Computed values

compound  space group  case  theory  remark  reorganization energy in charge state 0, from the optimized geometry of charge state -1 [eV]  SHR in charge state 0, from the geometry of charge state -1  ħω_eff, charge state q = 0, along the 0/-1 configuration coordinate [meV]  ħω_eff, charge state q = -1, along the 0/-1 configuration coordinate [meV]
monoclinic HfO2  P21/c  Sn on Hf's site, net spin 0 μB at charge 0 and 1 μB at charge -1  HSE06  one charge is never the lowest (negative U); such values missed their lab check  1.36  24  51  42